compound, system, theory, remark, integrated s spin density within the atom's PAW sphere [electrons]
a-InGaZnO4 at a low density of 5.53 g/cm³, "H atom (neighbours Zn at 1.67 Å (which has 4 O), Zn at 1.72 Å (4 O); nearest O at 2.24 and 2.48 Å) with the most spin in its sphere at interstitial H (charge 0; as H on metal; nearest metals Zn at 1.7 Å, Zn at 1.7 Å, Ga at 3.0 Å, Zn at 3.3 Å and In at 3.4 Å)", DFT-r2SCAN, a learned potential made the glass; the structure isn't a minimum in HSE06; this form is never the stable one in HSE06, 0.154